Crystal & Symmetry & System & Method & Result \\
\hline
C15 NaAu₂ & - & substitutional As impurity at the Na site (As_{Na}), 1 out of 8 & PBE & length of lattice vector a 7.917 Å; doped-site bond distance d_avg, averaged over the 16 nearest neighbours 3.295 Å; ΔV/V (per-atom volumes) -0.715 % \\
rhombohedral Ti₃HfC₃N & R3m, rhombohedral & - & PBEsol & length of lattice vector a 3.090 Å; lattice parameter c 30.04 Å \\
trigonal Ca₂AsCl & P3m1, trigonal & - & r2SCAN & length of lattice vector a 4.362 Å; lattice parameter c 7.292 Å \\
trigonal AlMoSi & P3₂12, trigonal & substitutional Zn impurity at the Al site (Zn_{Al}), 1 out of 9 & PBEsol & length of lattice vector a 4.719 Å; lattice parameter c 6.562 Å; doped-site bond distance d_avg, averaged over the 10 nearest neighbours 2.662 Å; ΔV/V (per-atom volumes) -0.096 % \\